KRuOCl4 (space group C2/m, monoclinic) by r2SCAN+D3(BJ) → net magnetic moment μ 0.14 μ_B/atom
SrNiH6 (space group R-3m), (11-20) surface, 4.7 Å film by r2SCAN+rVV10 → E_vac − E_CBM 2.86 eV
PbTe2 (001) surface (space group Pa-3, cubic), film thickness 15.3 Å by r2SCAN meta-GGA → ⟨dNN⟩ 2.861 Å, film thickness (nucleus to nucleus) 12.98 Å, shortest nearest-neighbor distance 2.749 Å
Pd4As (space group P-421c), (001) surface, 11.3 Å film by PET-OMat-S (machine-learned potential) → surface energy γ 1.30 J/m2
Ba2MgGe2O7 (space group P-421m) by HSE06 hybrid DFT → computed VBM–CBM gap 5.51 eV
BaNiGe (space group Pnma, orthorhombic), In-on-Ge substitution, 1 in every 8 substituted by SevenNet-0 (machine-learned potential) → ΔE_sub 0.81 eV
Pt2In3 (space group P-3m1, trigonal), Hf-on-In substitution (6-fold site), 1 in every 18 substituted by PET-MAD-S 1.6 (machine-learned potential) → ΔE_sub -0.93 eV
W3Ag (space group Immm) by EAM (force field) (remark: doubtful: it relaxed to a cell whose proportions differ from the given one's by over 8%) → minimum optical phonon frequency ω_min at the Γ point (imaginary modes negative) 103.1 1/cm
SnZn2Sb2 (space group I4cm), (100) surface, 12.5 Å film by HSE06 hybrid DFT → computed VBM–CBM gap 0.00 eV
Ta4Pt (space group I4/m), neutral Ta-on-Pt antisite, 25-atom cell, Ta-rich by r2SCAN meta-GGA → formation enthalpy -0.21 eV
Nb5Ge (010) surface (space group Cmmm, orthorhombic), film thickness 20.3 Å by r2SCAN meta-GGA → ⟨dNN⟩ 2.790 Å, film thickness (nucleus to nucleus) 17.99 Å, shortest nearest-neighbor distance 2.752 Å
InSnTe, Sb substituting for Sn in a sheet, 1 in 8 by HSE06 hybrid DFT (remark: doubtful) → work function 4.02 eV
AuCu3 (space group P63/mmc, hexagonal), neutral Cu vacancy defect, 24-atom host supercell by HSEsol → DOS near EF (about ±0.4 eV) 0.233 states/eV per atom
delafossite copper gallium oxide (space group R-3m, rhombohedral), Mo-on-Cu substitution, 14.3% Mo doping by r2SCAN0 (remark: doubtful: the result may have an error that comes from the set-up or the analysis) → maximum spin magnetic moment on a single atom 2.519 Bohr magnetons
Ti6Al2O (space group P-3m1, trigonal) by SevenNet-l3i5 (machine-learned potential) → ΔHf -0.95 eV per atom
TaIr (space group Pmma, orthorhombic), Ge-on-Ir substitution (site 1 of 2), 1 in every 12 substituted by HSE06 hybrid DFT → DOS near EF (about ±0.4 eV) 0.584 states/eV per atom